[r²SCAN+rVV10] Sn₃Se₂S₂ [C2/m, No. 12]: bandgap pressure coefficient αP = -118 meV/GPa, computed hydrostatic deformation potential of the gap (dE_g/dlnV) = 3.49 eV, computed volume deformation potential of the minimum direct band gap = 2.07 eV, hydrostatic bulk modulus = 29.7 GPa